Computed values

| Compound | Space group | System | Functional | Remark | Result |
|---|---|---|---|---|---|
| CoSi2 | Fm-3m, No. 225 | Ru dopant on a Co site (RuCo) | RPBE | not checked against measurements | formation energy relative to the most stable Ru site in the extreme Co-rich limit, where a native defect has zero formation energy 0.48 eV; formation energy relative to the most stable Ru site in the extreme Si-rich limit, where a native defect has zero formation energy 0.00 eV; formation energy relative to the most stable Ru site, at the midpoint of the chemical potential range 0.03 eV |
| Al3Ti | I4/mmm | Ru on Ti's site, D022 structure | RPBE | not checked against measurements | formation energy relative to the most stable Ru site in the extreme Al-rich limit, where a native defect has zero formation energy 0.00 eV; formation energy relative to the most stable Ru site in the extreme Ti-rich limit, where a native defect has zero formation energy 0.09 eV; formation energy relative to the most stable Ru site, at the midpoint of the chemical potential range 0.00 eV |